Calculated properties

gaseous MoF, name: molybdenum monofluoride by binary-encounter-Bethe (BEB) theory on G0W0 levels//ωB97X-D3(BJ) (remark: not checked against measurements) -> k_ion (Maxwellian electrons, k_BT = 2 eV) 6.1e-16 m³/s, k_ion (Maxwellian electrons, k_BT = 3 eV) 3.5e-15 m³/s, k_ion (Maxwellian electrons, k_BT = 5 eV) 1.6e-14 m³/s, k_ion (Maxwellian electrons, k_BT = 10 eV) 6.6e-14 m³/s
gaseous Hf(vinyl)(NMe2)3, name: tris(dimethylamido)(vinyl)hafnium by binary-encounter-Bethe (BEB) theory on Hartree-Fock orbitals with an ωB97M-V threshold (remark: not checked against measurements) -> k_ion (Maxwellian electrons, k_BT = 2 eV) 1.4e-15 m³/s, k_ion (Maxwellian electrons, k_BT = 3 eV) 8.6e-15 m³/s, k_ion (Maxwellian electrons, k_BT = 5 eV) 4.8e-14 m³/s, k_ion (Maxwellian electrons, k_BT = 10 eV) 2.3e-13 m³/s
gaseous MoSF3, name: trifluorosulfidomolybdenum by binary-encounter-Bethe (BEB) theory on G0W0 levels//ωB97X-D3(BJ) (remark: not checked against measurements) -> k_ion (Maxwellian electrons, k_BT = 2 eV) 1.9e-16 m³/s, k_ion (Maxwellian electrons, k_BT = 3 eV) 1.7e-15 m³/s, k_ion (Maxwellian electrons, k_BT = 5 eV) 1.2e-14 m³/s, k_ion (Maxwellian electrons, k_BT = 10 eV) 6.7e-14 m³/s
gaseous AsHMe2, name: dimethylarsine by binary-encounter-Bethe (BEB) theory on G0W0 levels//ωB97X-D3(BJ) (remark: not checked against measurements) -> k_ion (Maxwellian electrons, k_BT = 2 eV) 3.9e-16 m³/s, k_ion (Maxwellian electrons, k_BT = 3 eV) 2.9e-15 m³/s, k_ion (Maxwellian electrons, k_BT = 5 eV) 1.8e-14 m³/s, k_ion (Maxwellian electrons, k_BT = 10 eV) 8.6e-14 m³/s
gaseous SnF2, name: tin difluoride by binary-encounter-Bethe (BEB) theory on G0W0 levels//ωB97X-D3(BJ) (remark: not checked against measurements) -> k_ion (Maxwellian electrons, k_BT = 2 eV) 6.6e-17 m³/s, k_ion (Maxwellian electrons, k_BT = 3 eV) 7.1e-16 m³/s, k_ion (Maxwellian electrons, k_BT = 5 eV) 5.7e-15 m³/s, k_ion (Maxwellian electrons, k_BT = 10 eV) 3.4e-14 m³/s
gaseous FeF(CO), name: carbonylfluoroiron by binary-encounter-Bethe (BEB) theory on G0W0 levels//ωB97X-D3(BJ) (remark: not checked against measurements) -> k_ion (Maxwellian electrons, k_BT = 2 eV) 1.9e-16 m³/s, k_ion (Maxwellian electrons, k_BT = 3 eV) 1.4e-15 m³/s, k_ion (Maxwellian electrons, k_BT = 5 eV) 8.8e-15 m³/s, k_ion (Maxwellian electrons, k_BT = 10 eV) 4.8e-14 m³/s
gaseous CrCl4, name: chromium tetrachloride by binary-encounter-Bethe (BEB) theory on G0W0 levels//ωB97X-D3(BJ) (remark: not checked against measurements) -> k_ion (Maxwellian electrons, k_BT = 2 eV) 2.5e-16 m³/s, k_ion (Maxwellian electrons, k_BT = 3 eV) 2.6e-15 m³/s, k_ion (Maxwellian electrons, k_BT = 5 eV) 2e-14 m³/s, k_ion (Maxwellian electrons, k_BT = 10 eV) 1.1e-13 m³/s
gaseous SH(OMe), name: hydrido(methoxo)sulfur by binary-encounter-Bethe (BEB) theory on G0W0 levels//ωB97X-D3(BJ) (remark: not checked against measurements) -> k_ion (Maxwellian electrons, k_BT = 2 eV) 2.3e-16 m³/s, k_ion (Maxwellian electrons, k_BT = 3 eV) 1.8e-15 m³/s, k_ion (Maxwellian electrons, k_BT = 5 eV) 1.2e-14 m³/s, k_ion (Maxwellian electrons, k_BT = 10 eV) 6e-14 m³/s